Calculated properties

| Formula | System | Functional | Quadrupole coupling eQVzz/h of ²⁷Al [MHz] | Net spin on the atom (in its Voronoi cell) [electrons] |
|---|---|---|---|---|
| w-AlN | Ge–Ti defect pair (GeAl–TiAl), charge +1, spin 1/2, about Cs symmetry, nucleus: Al with 4 N at 1.85 to 1.94 Å, 3.19 Å from the atom with the most spin, mean of 2 alike | r²SCAN on HSE06 geometries | 5.61 | 0.006 |
| corundum (Al2O3) | substitutional Au impurity at the Al site (AuAl), charge +1, spin 1/2, about C1 symmetry, nucleus: Al with 6 O at 1.82 to 2.02 Å, 2.86 Å from the atom with the most spin | r²SCAN on HSE06 geometries | -2.34 | -0.003 |